DFT results

| Compound | Method | E − E_start [eV] |
|---|---|---|
| Si: the Si(001) surface with 1 C, 1 Ge and 1 H added, structure f5deb3 | r2SCAN | -0.49 |